Computed values

LAK on r²SCAN geometries run on a-InGaZnO4 (low density, 5.53 g/cc), Ga atom (bonded to 4 O; 3.48 Å from the defect) at interstitial H (charge -1; as a hydroxyl; nearest metals Zn at 2.3 Å, In at 2.5 Å, In at 2.6 Å, In at 3.0 Å and Ga at 3.5 Å) (remark: such values missed their lab check; a learned potential made the glass; metals trap two of the electrons, and in HSE06 such forms are almost never as stable as charge +1; includes a lasting rearrangement of the glass) finished: quadrupole interaction constant C_Q of the ⁷¹Ga nucleus = -23.2 MHz